{"compound": "the reaction (CH3)3CNH2* → (CH3)3CNH* + H* on Mo/N-terminated β-Mo2N(001)", "method": "harmonic transition-state theory on RPBE//rev-vdW-DF2", "log10(k_f/s⁻¹) at 200 °C": 1.6, "log10(k_f/s⁻¹) at 300 °C": 3.5, "log10(k_f/s⁻¹) at 400 °C": 4.9, "300 °C reverse rate constant per site at unit coverages, log10(k/s⁻¹)": 4.1, "log10 of the reactive sticking coefficient at 300 °C": -10.3}
{"compound": "*CHCHCHCHCCHC + *O → *CCHCHCHCCHC + *OH on Ir(111)", "method": "harmonic transition-state theory on rev-vdW-DF2", "remark": "this method missed its lab check on barriers", "log10 of the forward rate constant in site⁻¹ s⁻¹ at 200 °C and unit coverages": -2.1, "log10 of the forward rate constant in site⁻¹ s⁻¹ at 300 °C and unit coverages": 0.7, "log10 of the forward rate constant in site⁻¹ s⁻¹ at 400 °C and unit coverages": 2.6, "300 °C reverse rate constant per site at unit coverages, log10(k/s⁻¹)": 1.5}
{"compound": "CH3NH2* dissociation to CH3NH* + H* at the (321) surface of molybdenum", "method": "harmonic transition-state theory on rev-vdW-DF2", "remark": "this method missed its lab check on barriers", "log10(k_f/s⁻¹) at 200 °C": 7.4, "log10(k_f/s⁻¹) at 300 °C": 8.3, "log10(k_f/s⁻¹) at 400 °C": 9.0, "300 °C reverse rate constant per site at unit coverages, log10(k/s⁻¹)": -3.3, "log10 of the reactive sticking coefficient at 300 °C": 0.0}
{"compound": "breakdown of SiH3N(CH3)2 already adsorbed on Co/Si-terminated CoSi(100) into N(CH3)2* and SiH3*", "method": "harmonic transition-state theory on RPBE//rev-vdW-DF2", "remark": "it probably has a faster way to split", "log10(k_f/s⁻¹) at 200 °C": 2.0, "log10(k_f/s⁻¹) at 300 °C": 3.9, "log10(k_f/s⁻¹) at 400 °C": 5.2, "300 °C reverse rate constant per site at unit coverages, log10(k/s⁻¹)": 3.3, "log10 of the reactive sticking coefficient at 300 °C": -7.9}
{"compound": "reaction WOF4* + SiCl3* → WOF3* + SiCl3F* on the Si-terminated tetragonal WSi2(112) surface", "method": "harmonic transition-state theory on optB88-vdW//rev-vdW-DF2", "remark": "the same calculation in rev-vdW-DF2 missed its lab check on barriers; further bonds break past the saddle", "log10 of the forward rate constant in site⁻¹ s⁻¹ at 200 °C and unit coverages": 4.0, "log10 of the forward rate constant in site⁻¹ s⁻¹ at 300 °C and unit coverages": 5.4, "log10 of the forward rate constant in site⁻¹ s⁻¹ at 400 °C and unit coverages": 6.4, "300 °C reverse rate constant per site at unit coverages, log10(k/s⁻¹)": -3.0}
{"compound": "reaction Al(CH3)(Cp)* → Al(CH3)* + (Cp)* on Al-terminated Al3Ta(110)", "method": "harmonic transition-state theory on r²SCAN+rVV10//rev-vdW-DF2", "remark": "the same calculation in rev-vdW-DF2 missed its lab check on barriers; the saddle has no imaginary mode on a rigid slab", "log10(k_f/s⁻¹) at 200 °C": 9.2, "log10(k_f/s⁻¹) at 300 °C": 9.8, "log10(k_f/s⁻¹) at 400 °C": 10.2, "300 °C reverse rate constant per site at unit coverages, log10(k/s⁻¹)": 10.2}
{"compound": "the reaction RuO3* → RuO2* + O* on Ru(0001) precovered with 3.9 C per nm²", "system": "1.02 nm² cell", "method": "harmonic transition-state theory on r²SCAN+rVV10//rev-vdW-DF2", "remark": "the same calculation in rev-vdW-DF2 missed its lab check on clean surfaces' barriers; the layer rearranges into a higher form than its reference, and a lower one may exist; an adsorbed state may be short-lived; the search may have missed a lower arrangement of the layer", "log10(k_f/s⁻¹) at 200 °C": 10.7, "log10(k_f/s⁻¹) at 300 °C": 11.2, "log10(k_f/s⁻¹) at 400 °C": 11.5}
{"compound": "splitting of W(CH3)3(CH)* into co-products W(CH3)3* and CH* on the (110) face of tungsten", "method": "harmonic transition-state theory on RPBE//rev-vdW-DF2", "log10(k_f/s⁻¹) at 200 °C": 4.6, "log10(k_f/s⁻¹) at 300 °C": 6.0, "log10(k_f/s⁻¹) at 400 °C": 6.9, "300 °C reverse rate constant per site at unit coverages, log10(k/s⁻¹)": 2.8}
{"compound": "the reaction N2O* → NO* + N* on Rh(111)", "method": "harmonic transition-state theory on RPBE//rev-vdW-DF2", "remark": "the reactant is unbound in this method, so this means little", "log10(k_f/s⁻¹) at 200 °C": 8.9, "log10(k_f/s⁻¹) at 300 °C": 9.6, "log10(k_f/s⁻¹) at 400 °C": 10.0}
{"compound": "the reaction Ti(N(CH3)2)2* + H* → Ti(N(CH3)2)* + HN(CH3)2* on Si/Ti-terminated Ti5Si3(0001)", "method": "harmonic transition-state theory on RPBE//rev-vdW-DF2", "remark": "its magnetic state may differ from rev-vdW-DF2's; the program warned about an electronic state; the saddle is only one stage's, and another may be higher; DFT didn't follow the whole path", "log10 of the forward rate constant in site⁻¹ s⁻¹ at 200 °C and unit coverages": -6.9, "log10 of the forward rate constant in site⁻¹ s⁻¹ at 300 °C and unit coverages": -3.3, "log10 of the forward rate constant in site⁻¹ s⁻¹ at 400 °C and unit coverages": -0.7}
{"compound": "reaction TaH2Cp2* → TaHCp2* + H* on Si-terminated TaSi2(10-12)", "method": "harmonic transition-state theory on r²SCAN+rVV10//rev-vdW-DF2", "remark": "the same calculation in rev-vdW-DF2 missed its lab check on barriers; the barrier may be too low, as DFT didn't follow the whole path; the barrier may be far too high, as the path may not begin at the reactant's lowest pose", "log10(k_f/s⁻¹) at 200 °C": 4.4, "log10(k_f/s⁻¹) at 300 °C": 6.0, "log10(k_f/s⁻¹) at 400 °C": 7.1, "300 °C reverse rate constant per site at unit coverages, log10(k/s⁻¹)": 6.5}
{"compound": "reaction RuF* → Ru* + F* on Ru/Si-terminated CsCl-type RuSi(110)", "method": "harmonic transition-state theory on optB88-vdW//rev-vdW-DF2", "remark": "the same calculation in rev-vdW-DF2 missed its lab check on barriers", "log10(k_f/s⁻¹) at 200 °C": 4.9, "log10(k_f/s⁻¹) at 300 °C": 6.2, "log10(k_f/s⁻¹) at 400 °C": 7.1, "300 °C reverse rate constant per site at unit coverages, log10(k/s⁻¹)": 6.5}
{"compound": "the reaction TiI* + H* → Ti* + HI* on Al-terminated γ-TiAl(110)", "method": "harmonic transition-state theory on optB88-vdW//rev-vdW-DF2", "remark": "the same calculation in rev-vdW-DF2 missed its lab check on barriers; no saddle was found on the path", "log10 of the forward rate constant in site⁻¹ s⁻¹ at 200 °C and unit coverages": -13.4, "log10 of the forward rate constant in site⁻¹ s⁻¹ at 300 °C and unit coverages": -8.5, "log10 of the forward rate constant in site⁻¹ s⁻¹ at 400 °C and unit coverages": -5.1}
{"compound": "dissociation of adsorbed TiNF2 into adsorbed TiNF and F on the N/Ti-terminated TiN(100) surface", "method": "harmonic transition-state theory on rev-vdW-DF2", "remark": "this method missed its lab check on barriers", "log10(k_f/s⁻¹) at 200 °C": -8.6, "log10(k_f/s⁻¹) at 300 °C": -4.8, "log10(k_f/s⁻¹) at 400 °C": -2.2, "300 °C reverse rate constant per site at unit coverages, log10(k/s⁻¹)": 4.9}
{"compound": "the reaction H2* → 2 H* on Si-terminated tetragonal MoSi2(112) precovered with 16.9 Si per nm²", "system": "1.24 nm² cell", "method": "harmonic transition-state theory on r²SCAN+rVV10//rev-vdW-DF2", "remark": "the same calculation in rev-vdW-DF2 missed its lab check on clean surfaces' barriers; the surface itself rearranges; the layer rearranges into a lower form than its reference; the layer has a lower arrangement that the search missed; counts from the reactant's rearranged layer", "log10(k_f/s⁻¹) at 200 °C": 3.5, "log10(k_f/s⁻¹) at 300 °C": 4.7, "log10(k_f/s⁻¹) at 400 °C": 5.5, "300 °C reverse rate constant per site at unit coverages, log10(k/s⁻¹)": -6.5}
{"compound": "the reaction CH3OH* → CH3* + OH* on Al/Rh-terminated RhAl(110)", "method": "harmonic transition-state theory on RPBE//rev-vdW-DF2", "log10(k_f/s⁻¹) at 200 °C": -2.5, "log10(k_f/s⁻¹) at 300 °C": 0.3, "log10(k_f/s⁻¹) at 400 °C": 2.3, "300 °C reverse rate constant per site at unit coverages, log10(k/s⁻¹)": -2.6, "log10 of the reactive sticking coefficient at 300 °C": -14.6}
{"compound": "reaction Ni(Me-amd)* + H* → Ni* + HMe-amd* on Al/Ni-terminated NiAl(110)", "system": "HMe-amd: N,N'-dimethylacetamidine, Me-amd: N,N'-dimethylacetamidinate", "method": "harmonic transition-state theory on optB88-vdW//rev-vdW-DF2", "remark": "the same calculation in rev-vdW-DF2 missed its lab check on barriers; the saddle is only one stage's, and another may be higher; DFT didn't follow the whole path", "log10 of the forward rate constant in site⁻¹ s⁻¹ at 200 °C and unit coverages": 1.4, "log10 of the forward rate constant in site⁻¹ s⁻¹ at 300 °C and unit coverages": 3.5, "log10 of the forward rate constant in site⁻¹ s⁻¹ at 400 °C and unit coverages": 4.9, "300 °C reverse rate constant per site at unit coverages, log10(k/s⁻¹)": 11.4}
{"compound": "Ir(CH2CHCH2)(CO)3* → Ir(CH2CHCH2)(CO)2* + CO* on Si-terminated IrSi(011) (b < a < c)", "method": "harmonic transition-state theory on RPBE//rev-vdW-DF2", "log10(k_f/s⁻¹) at 200 °C": 13.0, "log10(k_f/s⁻¹) at 300 °C": 13.1, "log10(k_f/s⁻¹) at 400 °C": 13.1, "300 °C reverse rate constant per site at unit coverages, log10(k/s⁻¹)": 5.6, "log10 of the reactive sticking coefficient at 300 °C": 0.0}
{"compound": "the reaction SiHN(C(CH3)(NCH3))(CH3)* → Me-amd* + SiH* on Cu(111)", "system": "Me-amd: N,N'-dimethylacetamidinate", "method": "harmonic transition-state theory on RPBE//rev-vdW-DF2", "log10(k_f/s⁻¹) at 200 °C": 6.5, "log10(k_f/s⁻¹) at 300 °C": 7.5, "log10(k_f/s⁻¹) at 400 °C": 8.3, "300 °C reverse rate constant per site at unit coverages, log10(k/s⁻¹)": 9.9}
{"compound": "MoI2* + H* → MoI* + HI* on Si-terminated Mo3Si(110)", "method": "harmonic transition-state theory on RPBE//rev-vdW-DF2", "remark": "probably too high; only an estimate, as no saddle converged", "log10 of the forward rate constant in site⁻¹ s⁻¹ at 200 °C and unit coverages": 0.2, "log10 of the forward rate constant in site⁻¹ s⁻¹ at 300 °C and unit coverages": 2.8, "log10 of the forward rate constant in site⁻¹ s⁻¹ at 400 °C and unit coverages": 4.7, "300 °C reverse rate constant per site at unit coverages, log10(k/s⁻¹)": 11.3}
{"compound": "the reaction Ta(NH2)Br2* + H* → Ta(NH2)Br* + HBr* on N-terminated ε-TaN(10-11)", "method": "harmonic transition-state theory on rev-vdW-DF2", "remark": "this method missed its lab check on barriers; no saddle, and the path may rise further", "log10 of the forward rate constant in site⁻¹ s⁻¹ at 200 °C and unit coverages": -19.3, "log10 of the forward rate constant in site⁻¹ s⁻¹ at 300 °C and unit coverages": -13.5, "log10 of the forward rate constant in site⁻¹ s⁻¹ at 400 °C and unit coverages": -9.4, "300 °C reverse rate constant per site at unit coverages, log10(k/s⁻¹)": 4.2}
{"compound": "CHC* dissociation into CH* and C* on the Si-terminated PtSi(011) surface (lattice parameters b < a < c)", "method": "harmonic transition-state theory on RPBE//rev-vdW-DF2", "remark": "the surface itself rearranges; only an estimate, as no saddle converged", "log10(k_f/s⁻¹) at 200 °C": -19.0, "log10(k_f/s⁻¹) at 300 °C": -13.7, "log10(k_f/s⁻¹) at 400 °C": -10.0, "300 °C reverse rate constant per site at unit coverages, log10(k/s⁻¹)": 6.4}
{"compound": "CHNH(a) → CH(a) + NH(a) at the Si-terminated Mo5Si3(110) surface", "method": "harmonic transition-state theory on rev-vdW-DF2", "remark": "this method missed its lab check on barriers", "log10(k_f/s⁻¹) at 200 °C": 3.7, "log10(k_f/s⁻¹) at 300 °C": 5.5, "log10(k_f/s⁻¹) at 400 °C": 6.7, "300 °C reverse rate constant per site at unit coverages, log10(k/s⁻¹)": -2.6}
{"compound": "CH3Cl_ads → CH3_ads + Cl_ads on aluminum-terminated theta-phase CuAl2(001)", "method": "harmonic transition-state theory on optB88-vdW//rev-vdW-DF2", "remark": "the same calculation in rev-vdW-DF2 missed its lab check on barriers", "log10(k_f/s⁻¹) at 200 °C": 9.7, "log10(k_f/s⁻¹) at 300 °C": 10.3, "log10(k_f/s⁻¹) at 400 °C": 10.8, "300 °C reverse rate constant per site at unit coverages, log10(k/s⁻¹)": -8.2, "log10 of the reactive sticking coefficient at 300 °C": -1.3}
{"compound": "the reaction CH2C(N)N* → CH2CN* + N* on Ni/Si-terminated NiSi(111)", "method": "harmonic transition-state theory on RPBE//rev-vdW-DF2", "log10(k_f/s⁻¹) at 200 °C": 0.6, "log10(k_f/s⁻¹) at 300 °C": 3.0, "log10(k_f/s⁻¹) at 400 °C": 4.6, "300 °C reverse rate constant per site at unit coverages, log10(k/s⁻¹)": 2.0}
{"compound": "reaction Al(CH3CH(CH2)CH3)3* + TiCpCl3* → Al(CH3CH(CH2)CH3)3Cl* + TiCpCl2* on Al-terminated Al3Ti(110)", "method": "harmonic transition-state theory on optB88-vdW//rev-vdW-DF2", "remark": "the same calculation in rev-vdW-DF2 missed its lab check on barriers; only an estimate, as no saddle converged", "log10 of the forward rate constant in site⁻¹ s⁻¹ at 200 °C and unit coverages": 7.8, "log10 of the forward rate constant in site⁻¹ s⁻¹ at 300 °C and unit coverages": 8.4, "log10 of the forward rate constant in site⁻¹ s⁻¹ at 400 °C and unit coverages": 8.9, "300 °C reverse rate constant per site at unit coverages, log10(k/s⁻¹)": 0.4}
{"compound": "CHNHC* dissociation to CNHC* + H* at the (111) surface of nickel", "method": "harmonic transition-state theory on rev-vdW-DF2", "remark": "this method missed its lab check on barriers", "log10(k_f/s⁻¹) at 200 °C": 4.5, "log10(k_f/s⁻¹) at 300 °C": 6.0, "log10(k_f/s⁻¹) at 400 °C": 7.1, "300 °C reverse rate constant per site at unit coverages, log10(k/s⁻¹)": 6.9}
{"compound": "reaction TiI4* + Si* → TiI3* + SiI* on Si-terminated TiSi(210) (axes b < c < a)", "method": "harmonic transition-state theory on r²SCAN+rVV10//rev-vdW-DF2", "remark": "the same calculation in rev-vdW-DF2 missed its lab check on barriers", "log10 of the forward rate constant in site⁻¹ s⁻¹ at 200 °C and unit coverages": 9.2, "log10 of the forward rate constant in site⁻¹ s⁻¹ at 300 °C and unit coverages": 9.7, "log10 of the forward rate constant in site⁻¹ s⁻¹ at 400 °C and unit coverages": 10.1, "300 °C reverse rate constant per site at unit coverages, log10(k/s⁻¹)": 9.7}
{"compound": "the reaction Ru(Me-amd)2(CO)2* → Ru(CH3NC(CH3)NCH2)(Me-amd)(CO)2* + H* on Al-terminated RuAl(100)", "system": "Me-amd: N,N'-dimethylacetamidinate", "method": "harmonic transition-state theory on rev-vdW-DF2", "remark": "this method missed its lab check on barriers", "log10(k_f/s⁻¹) at 200 °C": -2.5, "log10(k_f/s⁻¹) at 300 °C": 0.2, "log10(k_f/s⁻¹) at 400 °C": 2.1, "300 °C reverse rate constant per site at unit coverages, log10(k/s⁻¹)": -15.3, "log10 of the reactive sticking coefficient at 300 °C": -3.0}
{"compound": "dissociation of adsorbed SiBr2Cl2 into adsorbed SiBr2Cl and Cl on Si/Ti-terminated C54 TiSi2(131) (a < b < c setting)", "method": "harmonic transition-state theory on RPBE//rev-vdW-DF2", "remark": "it probably has a faster way to split; the reactant is unbound in this method, so this means little", "log10(k_f/s⁻¹) at 200 °C": 12.7, "log10(k_f/s⁻¹) at 300 °C": 12.7, "log10(k_f/s⁻¹) at 400 °C": 12.8}
{"compound": "dissociation of adsorbed CH2C into adsorbed CHC and H on the Al/Sc-terminated Al3Sc(111) surface", "method": "harmonic transition-state theory on rev-vdW-DF2", "remark": "this method missed its lab check on barriers", "log10(k_f/s⁻¹) at 200 °C": 3.8, "log10(k_f/s⁻¹) at 300 °C": 5.5, "log10(k_f/s⁻¹) at 400 °C": 6.6, "300 °C reverse rate constant per site at unit coverages, log10(k/s⁻¹)": 6.5}